[DFT (r2SCAN)] Ni3Cr3Ca2SrP6 (#22): average distance d_avg from Ca to the 22 nearest atoms = 3.440 Å
[DFT (r2SCAN)] Zn6CuRuCa2 (#12): average distance d_avg from Ca to the 22 nearest atoms = 3.620 Å